Computed values

NbSnS3Se [Cm], sheet, 1 monolayer; rVV10 (remark: doubtful: the gap is so narrow that the bands may be crossed or inverted); calculated direct band gap 0.305 eV
BaPt2S3 [P41212], Ca substituting for Ba, 1 in 4; GGA-PBEsol (remark: doubtful: it includes the strain energy of another functional's geometry); substitutional energy 1.08 eV
LiSrIn3P4 [P-43m]; PBE0; calculated largest eigenvalue gap in the neighborhood of the Fermi level 1.840 eV; calculated highest occupied to lowest unoccupied eigenvalue gap 1.840 eV
HfVSi [P4/nmm], Ge-on-Si substitution, sublattice concentration 1/8; r²SCAN; density of states within about 0.4 eV of the Fermi energy 0.440 states/eV per atom